Q: What does AMSET without the carriers' screening of phonons (r²SCAN's bands fitted to HSE06's, with spin-orbit coupling) give for Cu₂GaInS₄ (I4̄2m)?
A: The mobility of holes at 600 K by AMSET is 17 cm²/(V s), the peak power factor with holes at 600 K by AMSET is 25.6 μW/(cm K²), the Seebeck coefficient with 10¹⁹ holes per cm³ at 600 K by AMSET is 483 μV/K, the peak figure of merit with holes at 600 K for an assumed lattice is 0.84, the mobility of holes at 600 K by AMSET along the second-best axis is 17 cm²/(V s) and the rate at which polar phonons scatter holes in the pure crystal at 600 K is 117.2 per ps.